DFT results

wurtzite GaN (space group P63mc), Si on Ga's site next to a vacancy of Ga, charge 0, spin 1, about C1 symmetry, nucleus: N with 3 Ga at 1.91 to 1.93 Å, 3.6 Å from the atom with the most spin
functional: HSE06
remark: the ground state is unsure
isotropic ¹⁴N hyperfine coupling a: 18.5 MHz
axial ¹⁴N hyperfine coupling b (A∥ = a + 2b): 19.2 MHz
quadrupole coupling eQVzz/h of ¹⁴N: 4.15 MHz
field-gradient asymmetry η: 0.01
net spin on the atom (in its Voronoi cell): 0.848 electrons
net s spin on the atom (in its PAW sphere): 0.024 electrons

vapor-phase oxidative addition (OA) step Co(CH₂CHCH₂)(CO)₂ + HCl → CoH(CH₂CHCH₂)Cl(CO)₂
functional: PW6B95-D3(BJ)//ωB97X-D3(BJ)
remark: the same calculation in ωB97M-V missed its lab check on transition metals' reaction enthalpies; a species has a lower, rearranged form; the path may end in a higher isomer of the product
reaction enthalpy at 298 K: -30.2 kJ/mol

In_Se defect in a free-standing 2H-MoSe₂ monolayer
functional: r2SCAN+rVV10 + SOC
remark: such values missed their lab check
transition level above valence band (+1/0): 0.27 eV
transition level below conduction band (+1/0): 1.19 eV
transition level relative to the vacuum level (+1/0): -5.21 eV
transition level above valence band (0/-1): 1.16 eV
transition level below conduction band (0/-1): 0.30 eV
transition level relative to the vacuum level (0/-1): -4.32 eV

clean Co(0001), reaction C6H6N* + H2O → aniline + OH* at a full inhibitor layer of aniline (bound by aniline → C6H6N* + ½ H2; 2.0 per nm²), 1.47 nm² cell, gas at 10 Pa
functional: transition-state theory on rev-vdW-DF2//r2SCAN+rVV10
remark: r2SCAN+rVV10 missed its lab check on layers' densities and losses; an unconfirmed saddle; the reference surface isn't in its lowest form; the saddle covers only part of the step; the top comes before the co-reactant splits; with estimated vibrations
log10 of the reverse rate constant in s⁻¹ (250 °C): 11.7
log10 of the reaction probability per collision (250 °C): -4.4

amorphous InGaZnO4 (cooled at 270 K/ps), Zn atom (with a share of the trapped electrons; neighbours O at 1.92, 1.93 and 2.03 Å; nearest metal In at 2.65 Å; 4.23 Å from the defect) at interstitial H (charge -1; as a hydroxyl; nearest metals Ga at 2.5 Å, Zn at 2.6 Å, Zn at 2.7 Å, In at 2.7 Å and Zn at 2.8 Å)
functional: LAK on r2SCAN geometries
remark: such values missed their lab check; a learned potential made the glass; it may ionize in a larger cell; metals trap two of the electrons, and in HSE06 such forms are almost never as stable as charge +1; includes a lasting rearrangement of the glass
quadrupole coupling C_Q of ⁶⁷Zn: -25.0 MHz
field-gradient asymmetry η: 0.46

amorphous SiOCN containing 11 atomic percent hydrogen (modeled as Si₄₀O₄₀N₁₈C₁₀H₁₄), reaction Si-N + H2O → Si-OH + H-N of one molecule with one Si-N bond, at one 1.73 Å bond picked as typical, with the attacked Si bonded to 2 O, 1 N and 1 C, and the leaving N to 3 Si at angles of 116° and 118° to the bond
functional: PBE0-D3(BJ) on r2SCAN+rVV10 geometries
remark: not checked against measurements; the glass is a bond-switching model
energy of the molecule beside the bond before it reacts (relative to the free gas and the empty glass): -0.58 eV

β-Si3N4(0001) with 6.0 NH2 and 6.0 NH per nm², band of the N-H stretch of weakly hydrogen-bonded NH bonded to two Si (one mode per cell) at the reacting site after the step N-H* + MoF6 → N-MoF5* + HF, 1.5 nm² cell
functional: r2SCAN+rVV10
remark: not checked against measurements; the product may have lower forms
infrared intensity (per cell, field normal to the surface): 17 km/mol

hydroxylated α-Al₂O₃(0001) surface with 15.3 bridging OH groups per nm², Si atom (bonded to 3 Cl and Si) of intact adsorbed Si2Cl6, coverage 0.73 per nm²
functional: HSE06 ΔSCF on r2SCAN+rVV10 geometries
remark: its lab check passed, but had no case like this; partly dissociated, with a bond stretched by over 18%; a bond of the surface opens
core-level Si 2p3/2 binding energy (from the vacuum level of the adsorbate-free surface, calibrated to one measured line): 106.53 eV

N at the fcc Rh Σ9 (114)[11̄0] symmetric tilt GB, most stable site, one solute atom per 1.23 nm²
functional: r2SCAN
shortest N-Rh distance from the solute: 1.88 Å
Bader charge of the N solute: -0.79 e
Voronoi volume of the N solute: 10.2 Å³

Si(100)-(2×1), with one F on each dimer atom, etch step F2(g) → F (on a further Si) + F (on its neighbour Si and the site's own Si), with the surface's Si-Si (the named bond) parted (the first reaction of F2 near the Si-Si back bond of (*Si)2(*SiF)SiF), 1.18 nm² cell
functional: rev-vdW-DF2//r2SCAN+rVV10
remark: not checked against measurements
adsorption energy before reaction (negative if bound): -0.17 eV
reaction energy (from the separated reactants to the product): -5.63 eV

acid ionization of [MoO₂(C₂HO₄)₂(H₂O)₂] to [MoO₂(C₂H₂O₄)(C₂O₄)(OH)]⁻ and H⁺ with loss of H₂O in aqueous solution, ligand, in any protonation state: oxalate
functional: ωB97M-V/C-PCM//B3LYP-D4 with no outer waters and a literature proton hydration energy
remark: the same calculation in ωB97M-V/SMD missed its lab check
pKa at 25 °C: -11.9

Ir(C₂H₄)₂ adsorbate on IrSi(011) with Si termination, indexed with axes b < a < c
functional: rev-vdW-DF2
remark: this method missed its lab check
formation energy (against Ir(s), CH4(g) and H2(g)): 2.85 eV

aluminum nitride (space group P6₃mc, No. 186), γ-line for a rigid shift of 1/3[1̄1̄23] on the (112̄2) plane, between atomic planes 1.01 Å apart
functional: PBEsol on r2SCAN geometries
remark: not checked against measurements
unstable stacking fault energy (relaxed only along the normal): 3720 mJ/m²

isolated neutral O–K atom pair, lowest electronic state found, relative to the separate atoms
functional: scalar-relativistic LDA
remark: not checked against measurements
interaction energy (1.4 Å apart): 1.188 eV
interaction energy (1.5 Å apart): -0.523 eV
interaction energy (1.6 Å apart): -1.751 eV
interaction energy (1.8 Å apart): -3.141 eV

non-crystalline SiO₂ carrying 4.1 OH per nm² of surface, surface O atom (bonded to Si, and to Si of the adsorbate; 0.4 Å below the adsorbate-free surface's top heavy atom) beside the adsorbed product of the step O-H* + SiMe3(NEt2) → O-SiMe2(NEt2)* + CH4, coverage 0.69 per nm²
functional: r2SCAN on r2SCAN+rVV10 geometries
remark: one small patch, and a learned potential made the glass; the surface is metastable, as it has a lower form; the product may have lower forms
Bader charge of O (ground state): -1.63 e
Bader charge of O (with the core hole, counting its charge): -0.91 e

TiO₂ in the α-PbO₂ structure with 2 Ti replaced by Y and 1 oxygen vacancy in a cell of 12 formula units, lowest arrangement found, stress-free
functional: HSE06 on r2SCAN+rVV10 geometries
remark: the same calculation in r2SCAN+rVV10 missed its lab check; the rutile cell can't hold a distortion that may lower it; the α-PbO2-type cell is partly reconstructed; these methods wrongly put other TiO2 phases below rutile; the α-PbO2-type cell's phonons weren't tested
energy relative to the rutile phase: -54.2 meV per formula unit